{"compound": "WMoIrCoCu4", "space_group": "Amm2, No. 38", "system": "+1% biaxial strain in the (001) plane, other dimensions held", "method": "DFT-PBEsol", "density of states within about 0.2 eV of the Fermi level [states/eV per atom]": 0.969, "energy relative to the unstrained cell [meV/atom]": 3.938, "mean in-plane stress, positive in tension [GPa]": 5.054}
{"compound": "LaFePtGe2", "space_group": "I-4m2", "system": "+1.5% biaxial strain in the (001) plane", "method": "MACE-MPA-0 (machine-learned potential)", "energy relative to the unstrained cell [meV/atom]": 2.879, "mean in-plane stress, positive in tension [GPa]": 1.626}
{"compound": "cubic Ag2O", "space_group": "Pn-3m", "method": "MS2", "remark": "doubtful: the gap is so narrow that the bands may be crossed or inverted", "calculated smallest direct gap [eV]": 0.056, "experiment": "band gap 1.2 eV (300 K)"}
{"compound": "Cr2Te3", "space_group": "R-3", "system": "+2.4% uniaxial strain along [0001]", "method": "DFT (LDA)", "mean transverse strain [%]": -0.726}
{"compound": "ZrTiN2Cl2", "space_group": "Pmm2", "method": "DFT (LDA)", "remark": "doubtful", "hole mass (harmonic mean over directions) [m_e]": 0.443}
{"compound": "GeBi2S2Te2", "space_group": "R3m, No. 160", "system": "at 1 GPa", "method": "DFT (LDA)", "density of states within about 0.2 eV of the Fermi level [states/eV per atom]": 0.146}
{"compound": "Sr2MnO3", "space_group": "C2/c, No. 15", "method": "DFT-r2SCAN", "net moment [μB per atom]": 0.00}
{"compound": "PbSnO2S", "space_group": "P4/mmm, No. 123", "method": "MACE-MPA-0 (machine-learned potential)", "volume [Å³ per atom]": 17.8}